Simulation summary

* RbRh₂P₂ (space group P4/mmm, #123): r²SCAN+rVV10 formation enthalpy -0.50 eV atom⁻¹
* Li₂Si(CN₂)₃ (space group P6₃/mcm, #193): r2SCAN formation enthalpy -0.39 eV atom⁻¹
* Pb₃O₂(CO₃) (space group Pnma, #62): r2SCAN formation enthalpy -1.39 eV atom⁻¹ [measured: formation enthalpy = -1142 kJ/mol (298 K)]
* RbSiF₅ (space group R32, #155): r2SCAN formation enthalpy -3.37 eV atom⁻¹
* Ti₂TaGe₂ (space group P4/mbm, #127): r2SCAN formation enthalpy -0.65 eV atom⁻¹
* Sc₃Mg₃RhPd₂ (space group P6̄2m, #189): r2SCAN formation enthalpy -0.60 eV atom⁻¹
* Tl4(I2)(IO3)2I2 (space group C2/m): r²SCAN+rVV10 formation enthalpy -0.53 eV atom⁻¹
* NaCuTe (space group Pnma, #62): HSE06 formation enthalpy -0.64 eV atom⁻¹
* Sc3IF8 (space group I4mm): r2SCAN formation enthalpy -3.88 eV atom⁻¹
* Mg₃Co₂O₆ (space group C2/m, #12), without spin polarization: r2SCAN formation enthalpy -2.20 eV atom⁻¹
* ThSnAs (space group P4/nmm, #129): r²SCAN+rVV10 formation enthalpy -1.03 eV atom⁻¹
* Au2Sn (space group Cmcm): r2SCAN formation enthalpy -0.07 eV atom⁻¹
* PtCuSi (space group Pnma, #62): r2SCAN formation enthalpy -0.39 eV atom⁻¹
* enargite (Cu₃AsS₄): r²SCAN+rVV10 formation enthalpy -0.28 eV atom⁻¹ [measured: formation enthalpy = -179 kJ/mol (enargite, 298.15 K)]
* matlockite PbClF: r²SCAN+rVV10 formation enthalpy -2.09 eV atom⁻¹ [measured: formation enthalpy = -534.7 kJ/mol (298 K)]
* In2SnI4 (space group Pbam): r²SCAN+rVV10 formation enthalpy -0.49 eV atom⁻¹
* ZnAl₂SnAs₄ (space group I4̄, #82): r2SCAN formation enthalpy -0.44 eV atom⁻¹
* cubic KCaCl₃: HSE06 formation enthalpy -2.36 eV atom⁻¹ [measured: KCaCl3 (orthorhombic, Pnma): formation enthalpy = -1244.3 kJ/mol (298 K)]
* KMnP (space group P4/nmm, #129): r2SCAN formation enthalpy -0.70 eV atom⁻¹
* NbH (space group Cccm, #66): r2SCAN formation enthalpy -0.28 eV atom⁻¹
* HfTe3 (space group P21/m): rev-vdW-DF2 formation enthalpy -0.62 eV atom⁻¹
* BaAgP (space group P63/mmc): PBEsol formation enthalpy -0.78 eV atom⁻¹
* NaAsF₆ (space group Fm3̄m, #225): r2SCAN formation enthalpy -2.55 eV atom⁻¹
* Ba3Ge2N2 (space group P21/m): r²SCAN+rVV10 formation enthalpy -0.81 eV atom⁻¹